Calculated properties

Calculations on K2AgCoF6 in #225 with DFT (PBE) yield a lattice constant a of 8.562 Å, a density of 3.798 g/cm³ and a mean distance to the nearest neighbour of 2.208 Å.